Simulation summary

Q: What does DFT-LDA give for monoclinic ordered WTe₀.₇₅S₀.₂₅Se (#6) (remark: doubtful: it includes the strain energy of another functional's geometry)?
A: The alloy formation enthalpy from the Pm parent compounds WSSe and WTeSe is -1.122 meV/atom.